When C₆H₂₂Br₄N₂Sn (P1̄, No. 2) (P = 3 GPa) is calculated with LDA, the mh* (harmonic average over directions) is 2.174 mₑ. When h-BN (P6₃/mmc, No. 194) (-1.5% (0001) biaxial strain) is calculated with rev-vdW-DF2, the effective mass of electrons is 0.52 mₑ.